First-principles data

As measured, ZnTe (cubic, F-43m) has an electron affinity of 3.5 eV. GGA-PBE predicts that a (11-20) slab of wurtzite ZnTe (P6₃mc) (6.4 Å thick) has an electron affinity of 3.46 eV.
revPBE predicts that a neutral C-on-Si antisite (site 3 of 3) in moissanite-6H (SiC) (C-rich case, periodic cell with 48 atoms) (remark: doubtful: it includes the strain energy of another functional's geometry) has a formation energy of 2.90 eV.